DFT results

Formula, System, Functional, Remark, min. principal dielectric constant (static), Middle principal value of the diagonalised static permittivity tensor, Largest eigenvalue of the static dielectric tensor
anatase cell of 8 TiO2 units with 1 of its titanium atoms replaced by tin, "(101) film at -2% biaxial strain, space group Cm, the ideal anatase cell's axes, single domain at 0 K and fixed strain", LDA, the same calculation in r2SCAN+rVV10 missed its lab check, 20.7, 34.7, 54.4
(110) SrTiO3/LaScO3 perovskite SL, "1 and 1 cation planes in turn, stress-free, space group P21, pseudocubic axes a ≤ b, single domain at 0 K and fixed strain", r2SCAN+rVV10 with PBEsol's Born charges and ε∞, "this method missed its lab check; the cell is polar, so this may be a frozen ferroelectric's response; omits the quantum motion that keeps real SrTiO3 non-polar", 31.1, 43.6, 53.6
"rs-MgO (16-f.u. supercell, 1 Mg replaced with Be)", "(001) film clamped to the lattice of VN, space group Cm, pseudocubic axes a ≤ b, single domain at 0 K and fixed strain", r2SCAN+rVV10 with PBEsol's Born charges and ε∞, "this method missed its lab check; r2SCAN+rVV10 misses the rise in permittivity seen in real (Be,Mg)O films", 8.67, 9.39, 11.8
SrTiO3 perovskite, "(111) film at +0.5% biaxial strain, space group Cc, pseudocubic axes a ≤ b ≤ c, single domain at 0 K and fixed strain", PBEsol, "the same calculation in r2SCAN+rVV10 missed its lab check; a very soft mode makes the permittivity uncertain normal to the film; functionals disagree over twofold along one direction; functionals disagree on how polar it is; the cell is polar, so this may be a frozen ferroelectric's response; its symmetry isn't settled; omits the quantum motion that keeps real SrTiO3 non-polar", 129, 191, 435
rutile-based superlattice of TiO2 and SiO2 layered parallel to the (001) plane, "3 and 3 cation planes in turn, stress-free, space group Amm2, the ideal rutile cell's axes a ≤ b, single domain at 0 K and fixed strain", LDA, "the same calculation in r2SCAN+rVV10 missed its lab check; the cell is polar, so this may be a frozen ferroelectric's response; undoped rutile TiO2 comes out much too soft", 21.9, 24.5, 47.5
anatase TiO2 with 1 B for Ti and 1 interstitial H in 8 formula units, "lowest arrangement found, stress-free, space group P1, the ideal anatase cell's axes a ≤ b, single domain at 0 K and fixed strain", LDA, "the same calculation in r2SCAN+rVV10 missed its lab check; the cell is polar, so this may be a frozen ferroelectric's response", 20.2, 40.2, 46.3
"rutile-structured TiO2 with Al-for-Ti and F-for-O substitutions (1 and 1, respectively, per 16-f.u. supercell)", "lowest arrangement found, stress-free, space group Cm, the ideal rutile cell's axes a ≤ b, single domain at 0 K and fixed strain", LDA, "the same calculation in r2SCAN+rVV10 missed its lab check; the cell is polar, so this may be a frozen ferroelectric's response; undoped rutile TiO2 comes out much too soft", 115, 117, 245
Zr-doped CaTiO3 perovskite (7 Zr replacing Ti per 8 f.u.), "one quasi-random cell, stress-free, space group P-1, pseudocubic axes a ≤ b ≤ c, single domain at 0 K and fixed strain", r2SCAN+rVV10 with PBEsol's Born charges and ε∞, this method missed its lab check; r2SCAN+rVV10 overestimates undoped CaTiO3's permittivity, 45.8, 48.0, 79.0
Zr-doped SrTiO3 perovskite (1 Zr replacing Ti per 4 f.u.), "(110) film at 0% biaxial strain, space group P1, pseudocubic axes a ≤ b, single domain at 0 K and fixed strain", r2SCAN+rVV10 with PBEsol's Born charges and ε∞, "this method missed its lab check; for one orientation of the dopants; the cell is polar, so this may be a frozen ferroelectric's response; omits the quantum motion that keeps real SrTiO3 non-polar", 53.7, 81.9, 107
rutile TiO2 with 1 Be for Ti and 1 O vacancy in 12 formula units, "lowest arrangement found, stress-free, space group P1, the ideal rutile cell's axes a ≤ b, single domain at 0 K and fixed strain", r2SCAN+rVV10 with PBEsol's Born charges and ε∞, "this method missed its lab check; the cell is polar, so this may be a frozen ferroelectric's response; undoped rutile TiO2 comes out much too soft", 77.0, 87.8, 201
rutile TiO2 with 2 Mg_Ti and 2 V_O per 8-f.u. cell, "lowest arrangement found, stress-free, space group P1, the ideal rutile cell's axes a ≤ b, single domain at 0 K and fixed strain", PBEsol, the same calculation in r2SCAN+rVV10 missed its lab check; the rutile cell is probably only metastable; undoped rutile TiO2 comes out much too soft, 17.6, 22.9, 31.4
rutile-type TiO2 with 2 Ga and 2 Ta substituted on the Ti sublattice per 8-formula-unit cell, "lowest arrangement found, stress-free, space group Cm, the ideal rutile cell's axes a ≤ b, single domain at 0 K and fixed strain", r2SCAN+rVV10 with PBEsol's Born charges and ε∞, "this method missed its lab check; a very soft mode makes the permittivity uncertain along one axis; functionals disagree on whether it's polar; the cell is polar, so this may be a frozen ferroelectric's response; undoped rutile TiO2 comes out much too soft", 63.8, 68.0, 268
"Y-substituted rutile TiO2 (12-f.u. supercell, 2 Y_Ti, 1 oxygen vacancy)", "lowest arrangement found, stress-free, space group P1, the ideal rutile cell's axes a ≤ b, single domain at 0 K and fixed strain", r2SCAN+rVV10 with PBEsol's Born charges and ε∞, "this method missed its lab check; the rutile cell can't hold a distortion that may lower it; functionals disagree on whether it's polar; the soft mode is very sensitive to the pseudopotentials; the cell is polar, so this may be a frozen ferroelectric's response; undoped rutile TiO2 comes out much too soft", 21.8, 48.7, 66.8
rutile-type TiO2 with 2 Sc and 2 Ta substituted on the Ti sublattice per 8-formula-unit cell, "lowest arrangement found, stress-free, space group Ima2, the ideal rutile cell's axes a ≤ b, single domain at 0 K and fixed strain", PBEsol, "the same calculation in r2SCAN+rVV10 missed its lab check; a very soft mode makes the permittivity uncertain along one axis; functionals disagree on whether it's polar; the cell is polar, so this may be a frozen ferroelectric's response; undoped rutile TiO2 comes out much too soft", 33.2, 71.1, 740
rutile TiO2 with 1 Sr for Ti and 2 interstitial H in 16 formula units, "lowest arrangement found, stress-free, space group P1, the ideal rutile cell's axes a ≤ b, single domain at 0 K and fixed strain", LDA, the same calculation in r2SCAN+rVV10 missed its lab check; the rutile cell can't hold a distortion that may lower it; undoped rutile TiO2 comes out much too soft, 92.2, 98.4, 138
anatase-type TiO2 doped with 1 Ti-site W and 2 O-site N per 8 formula units, "lowest arrangement found, stress-free, space group Cm, the ideal anatase cell's axes a ≤ b, single domain at 0 K and fixed strain", PBEsol, the same calculation in r2SCAN+rVV10 missed its lab check, 28.2, 55.7, 63.9
"(Ba, H) co-doped anatase TiO2 (1 Ba_Ti + 2 H_i in 16 f.u.)", "lowest arrangement found, stress-free, space group C2, the ideal anatase cell's axes a ≤ b, single domain at 0 K and fixed strain", PBEsol, the same calculation in r2SCAN+rVV10 missed its lab check, 29.9, 43.9, 45.9
rutile-type TiO2 with 1 Al and 1 Ta substituted on the Ti sublattice per 8-formula-unit cell, "lowest arrangement found, (001) film at +2% biaxial strain, space group Cm, the ideal rutile cell's axes a ≤ b, single domain at 0 K and fixed strain", LDA, "the same calculation in r2SCAN+rVV10 missed its lab check; the cell is polar, so this may be a frozen ferroelectric's response; undoped rutile TiO2 comes out much too soft", 88.4, 121, 137
"rs-MgO (16-f.u. supercell, 4 Mg replaced with Be)", "lowest arrangement found, stress-free, space group Pmn21, pseudocubic axes a ≤ b ≤ c, single domain at 0 K and fixed strain", r2SCAN+rVV10 with PBEsol's Born charges and ε∞, "this method missed its lab check; r2SCAN+rVV10 misses the rise in permittivity seen in real (Be,Mg)O films", 8.08, 8.63, 8.93
rutile-type TiO2 with 5 Hf substituted for Ti per 8 formula units, "one quasi-random cell, stress-free, space group Imm2, the ideal rutile cell's axes a ≤ b, single domain at 0 K and fixed strain", LDA, "the same calculation in r2SCAN+rVV10 missed its lab check; the cell is polar, so this may be a frozen ferroelectric's response; undoped rutile TiO2 comes out much too soft", 31.4, 49.0, 49.9
rutile TiO2 with 1 Al_Ti and 1 H_i per 8-f.u. cell, "lowest arrangement found, (110) film at -2% biaxial strain, space group P1, the ideal rutile cell's axes a ≤ b, single domain at 0 K and fixed strain", r2SCAN+rVV10 with PBEsol's Born charges and ε∞, "this method missed its lab check; the cell is polar, so this may be a frozen ferroelectric's response; undoped rutile TiO2 comes out much too soft", 39.4, 47.4, 68.5
Si-doped BaTiO3 perovskite (1 Si replacing Ti per 8 f.u.), "stress-free, space group Cm, pseudocubic axes a ≤ b ≤ c, single domain at 0 K and fixed strain", PBEsol, "the same calculation in r2SCAN+rVV10 missed its lab check; functionals give different space groups; the cell is polar, so this may be a frozen ferroelectric's response", 25.2, 125, 159
Ruddlesden-Popper Ba2TiO4, "(001) film at +2% biaxial strain, space group Cmcm, the ideal Ruddlesden-Popper cell's axes a ≤ b, single domain at 0 K and fixed strain", r2SCAN+rVV10 with PBEsol's Born charges and ε∞, this method missed its lab check, 18.2, 27.7, 45.2
rutile TiO2 with 2 Sr_Ti and 2 V_O per 8-f.u. cell, "lowest arrangement found, stress-free, space group P1, the ideal rutile cell's axes a ≤ b, single domain at 0 K and fixed strain", LDA, the same calculation in r2SCAN+rVV10 missed its lab check; the rutile cell is probably only metastable; the rutile cell is partly reconstructed; functionals give different forms of the rutile cell; undoped rutile TiO2 comes out much too soft, 11.7, 23.8, 27.4
(111) SrTiO3/LaAlO3 perovskite SL, "2 and 2 cation planes in turn, stress-free, space group R3, pseudocubic axes a ≤ b ≤ c, single domain at 0 K and fixed strain", r2SCAN+rVV10 with PBEsol's Born charges and ε∞, "this method missed its lab check; functionals give different space groups; the cell is polar, so this may be a frozen ferroelectric's response; omits the quantum motion that keeps real SrTiO3 non-polar", 41.3, 41.6, 41.9
rutile TiO2 with 2 Ga for Ti and 1 O vacancy in 8 formula units, "lowest arrangement found, (101) film clamped to the lattice of RuO2, space group P1, the ideal rutile cell's axes, single domain at 0 K and fixed strain", PBEsol, the same calculation in r2SCAN+rVV10 missed its lab check; for one orientation of the dopants; undoped rutile TiO2 comes out much too soft, 52.5, 77.2, 113
La/Sc co-doped SrTiO3 perovskite (1 La replacing Sr and 1 Sc replacing Ti per 8 f.u.), "one quasi-random cell, stress-free, space group R3, pseudocubic axes a ≤ b ≤ c, single domain at 0 K and fixed strain", LDA, "the same calculation in r2SCAN+rVV10 missed its lab check; a very soft mode makes the permittivity uncertain along one axis; the cell is polar, so this may be a frozen ferroelectric's response; its symmetry isn't settled; omits the quantum motion that keeps real SrTiO3 non-polar", 142, 142, 144
rutile-based superlattice of TiO2 and GeO2 layered parallel to the (001) plane, "7 and 1 cation planes in turn, stress-free, space group C2/m, the ideal rutile cell's axes a ≤ b, single domain at 0 K and fixed strain", PBEsol, the same calculation in r2SCAN+rVV10 missed its lab check; undoped rutile TiO2 comes out much too soft, 115, 220, 238
rutile TiO2 with 2 Al_Ti and 2 H_i per 8-f.u. cell, "lowest arrangement found, stress-free, space group P1, the ideal rutile cell's axes a ≤ b, single domain at 0 K and fixed strain", LDA, the same calculation in r2SCAN+rVV10 missed its lab check; undoped rutile TiO2 comes out much too soft, 42.5, 53.8, 76.1
"rs-MgO (16-f.u. supercell, 1 Mg replaced with Be)", "(111) film at -2% biaxial strain, space group Cm, pseudocubic axes a ≤ b ≤ c, single domain at 0 K and fixed strain", r2SCAN+rVV10 with PBEsol's Born charges and ε∞, "this method missed its lab check; r2SCAN+rVV10 misses the rise in permittivity seen in real (Be,Mg)O films", 8.90, 9.07, 9.89
SrHfO3 perovskite, "(001) film at -1% biaxial strain, space group P21/m, pseudocubic axes a ≤ b, single domain at 0 K and fixed strain", PBEsol, not checked against measurements, 24.9, 28.0, 32.0
"Al-substituted rutile TiO2 (8-f.u. supercell, 2 Al_Ti, 1 oxygen vacancy)", "lowest arrangement found, (101) film at 0% biaxial strain, space group Cm, the ideal rutile cell's axes, single domain at 0 K and fixed strain", PBEsol, the same calculation in r2SCAN+rVV10 missed its lab check; undoped rutile TiO2 comes out much too soft, 28.2, 29.4, 78.4